Calculated properties

Within harmonic transition-state theory on rev-vdW-DF2, the reaction Al(N(CH3)2)3I* → Al(N(CH3)2)2I* + N(CH3)2* on Al-terminated θ-CuAl2(001) (remark: this method missed its lab check on barriers; DFT didn't follow the whole path) is found to have a log10 of the forward rate constant in s⁻¹ (200 °C) of 5.8, a log10 of the forward rate constant in s⁻¹ (300 °C) of 7.0, a log10 of the forward rate constant in s⁻¹ (400 °C) of 7.8 and a log10 of the backward rate constant in s⁻¹ (300 °C, per site at unit coverages) of 4.5.